DFT results

[LC-ωPBE-D3(BJ)/SMD//B3LYP-D4] H3O⁺-assisted cleavage of the Si–N bond by HF in water for the SiF3-NHBH2 cluster model of SiBN, 3 further explicit waters, etchant at 1 mol/L, its parts already together, associative path (remark: this method missed its lab check; in ωB97M-V/SMD it lies below a neighboring minimum, so is no barrier from that side): Gibbs energy of the third transition state relative to the separated reactants (Si-N breaks, 25 °C) = 17.3 kJ/mol
[r²SCAN + harmonic transition-state theory] a Si dangling bond (backed by two O and one Si) near the interface of SiO2 on Si(111), 1.4 Å into the amorphous SiO2 from interface 1, total charge 0, reaction: Si-H + H′2 → Si-H′ + HH′ (remark: one path at one site in one model; only H's modes are counted; no tunnelling; the same calculation in HSE06 missed its lab check): kinetic isotope effect on the forward rate, hydrogen over deuterium (at 125 °C) = 2.2, kinetic isotope effect on the forward rate, hydrogen over deuterium (at 400 °C) = 1.9, kinetic isotope effect on the reverse rate, hydrogen over deuterium (at 125 °C) = 2.2, kinetic isotope effect on the reverse rate, hydrogen over deuterium (at 400 °C) = 1.9
[r²SCAN+rVV10] Ge(110):F (1 F per top Ge), etch step (*Ge)GeF3 + HF(g) → *GeH + GeF4(g) (HF breaking the last Ge-Ge back bond; once the site has reacted with 2 F2), 1.36 nm² cell (remark: may include the relief of strain in an etched pit; other bonds change too): length of the new Ge-H bond in the product = 1.53 Å
[r²SCAN+rVV10] β-Si3N4(0001) with 6.0 NH2 and 6.0 NH per nm², reaction N-H* + Ta(NtBu)(NMe2)3 → N-Ta(NtBu)(NMe2)2* + HNMe2 (first ligand exchange), 1.50 nm² cell: highest occupied level of the slab (after the step, with any gaseous product gone, relative to vacuum) = -4.28 eV, lowest unoccupied level of the slab (after the step, with any gaseous product gone, relative to vacuum) = -0.81 eV, change in the cell's outward dipole (after the step, with any gaseous product gone, from the surface before the step) = -0.04 e Å
[HSE] wurtzite AlN, point defect Y_Al, charge +1, spin 1/2, about Cs symmetry, nucleus: Al with 4 N at 1.85 to 1.91 Å, 1.91 Å from the atom with the most spin, mean of 2 alike (remark: the isotropic part lacks core polarization): isotropic ²⁷Al hyperfine coupling a = -26.5 MHz, axial ²⁷Al hyperfine coupling b (A∥ = a + 2b) = 0.76 MHz
[r²SCAN on HSE06 geometries] bixbyite Y2O3, F_O-F_O associate, charge +1, spin 1/2, about C1 symmetry, nucleus: O with 4 Y at 2.19 to 2.33 Å, 2.19 Å from the atom with the most spin (remark: this charge is never the stable one): quadrupole coupling eQVzz/h of ¹⁷O = -0.91 MHz, net spin on the atom (in its Voronoi cell) = 0.048 electrons
[HSE06 (partly with r²SCAN force constants) + T-matrix and Boltzmann transport] 4H-SiC (space group P63mc), point defect Cl_C, 4H polytype, hexagonal (h) C site, neutral, 1 unpaired electron, 1e20 defects/cm³ (remark: the same calculation in r2SCAN missed its lab check; leaves out scattering by the defect's spin or reorientation; from a small supercell, whose images affect the defect strongly): lattice thermal conductivity at 300 K (perpendicular to c) = 240 W/(m K), lattice thermal conductivity at 300 K (along c) = 208 W/(m K)
[DD-PBE0 on HSE06 geometries] rutile SnO2 (space group P42/mnm), Pd on Sn's site, charge -1, spin 1/2, about C2h symmetry, nucleus: Pd with 6 O at 2.03 to 2.19 Å, part of the defect and with the most spin: net spin on the atom (in its Voronoi cell) = 0.653 electrons
[RPBE on r²SCAN geometries] orthorhombic TiSi (titanium silicide) (space group Pnma), silicon diffusion via vacancies, self-diffusion, axes b < c < a (remark: not checked against measurements; activation energies built on it missed their lab check): migration barrier (in all three dimensions) = 2.64 eV
[rev-vdW-DF2] H in place of one Si atom 1.6 Å below the Ni/Si-terminated NiSi(010) surface, axes b < a < c, H sits at the side of the vacancy, whose formation is included (remark: this method missed its lab check on pure metals; metastable, as a structure with a displaced host atom lies lower): substitution energy (H taken from gaseous ½ H2, Si returned to solid Si) = 1.51 eV, segregation energy (from the like site 5.0 Å deep, negative if this site is favored) = -0.06 eV
[r²SCAN ΔSCF on r²SCAN+rVV10 geometries] O(2×2)/Ru(0001) surface with hcp-site O at 1/4 ML coverage, C atom (bonded to 2 F, and to 2 Ru of the surface) of intact adsorbed CF2, coverage 0.99 per nm² (remark: its lab check passed, but had no case like this; at best metastable, as a reacted form is lower): core-level C 1s binding energy (from the Fermi level, calibrated to one measured line) = 286.72 eV
[r²SCAN-D4/SMD//B3LYP-D4] Si–Si bond cleavage in the SiGe cluster model SiF3-Si(SiH3)(GeH3)2 by OH⁻ in aqueous solution, 3 further explicit waters, etchant at 1 mol/L, associative path (remark: this method missed its lab check; no saddle was found, so a constrained structure stands in for it): Gibbs energy of the first transition state relative to the separated reactants (Si-O forms and H transfer, 25 °C) = 34.9 kJ/mol
[LAK on r²SCAN geometries] Ta-doped InGaZnO4 (R3m, 4% of Ga sites, 4.9×10²⁰ cm⁻³), crystal with Ga and Zn in separate layers, periodic array of neutral dopants, at the undoped r2SCAN lattice, no spin-orbit coupling (remark: not checked against measurements): dopant scattering potential for electrons (rms matrix element times cell volume, between states 0.50 Å⁻¹ apart and 0.80 eV from the band edge) = 31 eV Å³
[r²SCAN+rVV10 on rescaled rev-vdW-DF2 geometries] inward diffusion of B at the stepped Rh(211) surface, 1.4 B atoms/nm², from its most stable site on the surface to that up to 2.15 Å deep (remark: not checked against measurements; the slab may have a lower magnetic state): overall barrier (without zero-point energy) = 1.21 eV
[r²SCAN] monoclinic HfO2, Al_Hf-V_O associate, on the O site with 3 Hf neighbours at a mean 2.08 Å, net spin 0 μB at charge +1 and 1 μB at charge 0 (remark: this method missed its lab check): transition level above valence band (+1/0) = 3.48 eV, transition level below conduction band (+1/0) = 1.11 eV
[r²SCAN + harmonic transition-state theory] SiO2/Si0.75Ge0.25(001) interface with the Si0.75Ge0.25 strained to Si, Si dangling bond (backed by two Si and one Ge, a centre of the Pb family) near the interface, 0.9 Å into the Si0.75Ge0.25 from interface 1, total charge 0, reaction: Si-H + NH3 → Si-NH2 + H2 (remark: one path at one site in one model; only H's modes are counted, with one too many at the saddle; no tunnelling; not checked against measurements): kinetic isotope effect on the forward rate, hydrogen over deuterium (at 125 °C) = 1.9, kinetic isotope effect on the forward rate, hydrogen over deuterium (at 400 °C) = 1.4, kinetic isotope effect on the reverse rate, hydrogen over deuterium (at 125 °C) = 0.9, kinetic isotope effect on the reverse rate, hydrogen over deuterium (at 400 °C) = 1.1
[PBEsol on r²SCAN geometries] initially adsorbate-free p(2×2) asymmetric-dimer Si(100) slab with Cl added at an areal density of 10.2 nm⁻², one impact of a neutral 50 eV Ar atom, incident along the normal, aimed at a point 0.1 Å from the middle of the widest gap between the top atoms, on a line that passes 0.29 Å from Cl 1.1 Å below the top and 0.60 Å from Si 3.0 Å below the top, slab at 0 K, at the moment of the greatest force on the projectile (remark: not checked against measurements; one trajectory, not a mean): potential energy (relative to the slab at rest and the projectile far away) = 24.32 eV
[harmonic transition-state theory on RPBE//rev-vdW-DF2] reaction Co(iPr-dad)2* → Co(CH3CH(CH3)NCHCNCH(CH3)CH3)(iPr-dad)* + H* on Si-terminated CoSi2(111) precovered with 6.1 H per nm², 1.49 nm² cell, iPr-dad: 1,4-diisopropyl-1,4-diazabutadiene (remark: may be too fast, as any rise to the separated fragments isn't counted; the reactant is unbound in this method, so this means little): log10 of the forward rate constant in s⁻¹ (200 °C) = 0.4, log10 of the forward rate constant in s⁻¹ (300 °C) = 2.6, log10 of the forward rate constant in s⁻¹ (400 °C) = 4.1
[GGA-PBEsol] Cu (space group Fm-3m), solute Ga on the (111) surface, unreconstructed, with the B step (close-packed, with a triangular microfacet), on the vicinal (332) surface with terraces 11.7 Å wide, one Ga per 7.6 Å of step, with Ga in place of a top-layer Cu atom at the step's foot (remark: converged only to about 0.04 eV): change in the work function from the clean surface's = 0.05 eV
[LAK on r²SCAN geometries] amorphous multicomponent oxide with In, Ga and Zn cations in a mole ratio of 1:1:2, Ga atom (neighbours O at 1.82, 1.85 and 1.86 Å; nearest metal Ga at 3.04 Å; 1.89 Å from the defect) with the most spin in its sphere at an O vacancy with one H 2.2 Å away (charge 0; as H on metal; the missing O was bonded to 2 Ga and 1 Zn; the metals nearest to the vacant site are Ga at 1.9 Å, Zn at 2.5 Å, Ga at 2.7 Å, Zn at 3.1 Å and Zn at 3.2 Å) (remark: not checked against measurements; a learned potential made the glass; the isotropic part lacks core polarization; this form is never the stable one in HSE06): isotropic ⁶⁹Ga hyperfine coupling = 2128 MHz, principal ⁶⁹Ga hyperfine value (smallest in size) = 2051 MHz, principal ⁶⁹Ga hyperfine value (middle in size) = 2052 MHz, principal ⁶⁹Ga hyperfine value (largest in size) = 2282 MHz
[HSE06-D3(BJ)//r²SCAN+rVV10] α-cristobalite SiO2(101) surface with 4.9 single silanol groups/nm², reaction O-GaEt2* + NH2 → O-GaEt(CH2CH2)* + NH3 (hydrogen abstraction by a radical; following O-H* + GaEt3 → O-GaEt2* + C2H6; the grafted Ga is bonded to one O and one OH of the surface), 1.63 nm² cell (remark: not checked against measurements): reaction energy (from the separated reactants to the separated products) = -0.53 eV, reaction energy (from the separated reactants to the adsorbed products, before desorption) = -1.20 eV, desorption energy of the gaseous product = 0.67 eV
[r²SCAN+rVV10] Ga DB backed by three As atoms near the GaAs(110)/HfO2 interface, 1.0 Å into the GaAs from interface 2, the lower (110) face of GaAs against HfO2, total charge 0, reaction: Ga• + HCl → Ga-Cl + H (remark: one path at one site in one model; not checked against measurements): reaction energy from separated reactants to separated products = 0.56 eV
[HSE06-D3(BJ)//r²SCAN+rVV10] fluorinated C-type (bixbyite) In2O3(111) with 3.4 μ-F per nm², etch step *InF + *O + HF(g) + HF(g) → *InF-F + *O-H + HF(g) (HF splitting its H-F bond over InF and O, with a second HF as the proton's relay), at a site with one In that starts bonded to O at 2.15, O at 2.16, O at 2.20, O at 2.25, O at 2.27 and F at 2.28 Å, 1.78 nm² cell (remark: not checked against measurements; a barrierless path may exist; a higher saddle may lie on the way; a lower path may exist; no saddle was found): activation barrier (from the start of the path) = 0.79 eV
[r²SCAN] lateral Mg diffusion within the coincidence-lattice interface of Cu(111) on N-terminated TiN(111), matched at 4:3 surface cells, rotated by 30°, TiN strained by -2.4% and -2.4% (remark: this method missed its lab check; an idealized interface): migration barrier of the pair of substitutional Mg and a vacancy on Cu sites (along [-101]) = 0.78 eV, migration barrier of the pair of substitutional Mg and a vacancy on Cu sites (along [1-21]) = 0.78 eV
[HSE] C on O's site with added H near the interface of amorphous Al2O3 on β-Ga2O3(-201), 3.4 Å into the β-Ga2O3 from interface 1 (remark: one site in one model): net spin moment (charge state +3) = 0.00 μB
[r²SCAN + T-matrix and Boltzmann transport] rhombohedral ZnInGaO4 (zinc indium gallium oxide) (space group R3m), indium-site vanadium, ordered model, charge +1, 1 unpaired electron, no free-carrier scattering, 1e20 defects/cm³ (remark: this method missed its lab check on dopants that give free carriers; the defect's scattering is probably a little low; leaves out scattering by the defect's spin or reorientation; the change in the bonds probably reaches beyond the atoms calculated; the real, disordered material conducts heat much less well): lattice thermal conductivity at 300 K (perpendicular to c) = 22.5 W/(m K), lattice thermal conductivity at 300 K (along c) = 15.3 W/(m K)
[transition-state theory on RPBE with r²SCAN+rVV10's prefactor] isolated Fe adatom at the A-type step (square microfacet) of Ir(111) (remark: the same calculation in r2SCAN+rVV10 missed its lab check on barriers): rate per path of hopping along the step's foot (25 °C) = 0.84 s⁻¹, rate per path of hopping along the step's foot (100 °C) = 320 s⁻¹, rate per path of hopping along the step's foot (250 °C) = 280000 s⁻¹, rate per path of hopping along the step's foot (400 °C) = 1.2e+07 s⁻¹
[GGA-PBEsol] polar o-Hf0.25Zr0.75O2 with 12.5% of the cations replaced by Y and 3.12% of the O sites left vacant as compensation, stress-free, one quasi-random Zr21Hf7Y4O62 cell, uniform polarization reversal through the tetragonal structure (remark: not checked against measurements; a more distorted form of the stress-free polar phase is lower): switching barrier = 19.4 meV per formula unit, energy of the reversed state relative to the start, with the dopants left in place = -6.3 meV per formula unit, spontaneous polarization (half the charge switched along c) = 39.6 μC/cm²
[r²SCAN] Sn at the Σ19 (116)[1-10] symmetric tilt grain boundary in bcc Mo, substituting for Mo, 1.63 solute atoms per nm²: shortest Sn-Mo distance = 2.74 Å, Bader charge of the Sn solute = -0.12 e, expansion normal to the boundary, relative to the clean one = 0.05 Å
[r²SCAN on HSE06 geometries] monoclinic ZrO2 (space group P21/c), F_O-Ge_Zr associate, charge 0, spin 1/2, on the O site with 3 Zr at a mean 2.09 Å, about C1 symmetry, nucleus: Ge with 4 O at 1.83 to 2.23 Å, part of the defect and with the most spin (remark: this charge is never the stable one): quadrupole coupling eQVzz/h of ⁷³Ge = 32.8 MHz, net spin on the atom (in its Voronoi cell) = 0.466 electrons
[DD-RSH-CAM] alpha-Ga2O3 (space group R-3c), Rh on Ga's site (remark: less sure for a partly filled d or f shell; the host's gap may be too wide): transition level above valence band (+2/+1) = 1.31 eV, transition level below conduction band (+2/+1) = 4.58 eV, transition level above valence band (+1/0) = 2.24 eV, transition level below conduction band (+1/0) = 3.65 eV, transition level above valence band (0/-1) = 5.49 eV, transition level below conduction band (0/-1) = 0.41 eV
[HSE] zincblende ZnS (space group F-43m), point defect P_i: distance from the P atom to its nearest neighbour, S (charge +3) = 2.13 Å, distance from the P atom to its nearest neighbour, S (charge +1) = 2.15 Å, distance from the P atom to its nearest neighbour, S (charge 0) = 2.04 Å, distance from the P atom to its nearest neighbour, S (charge -1) = 2.08 Å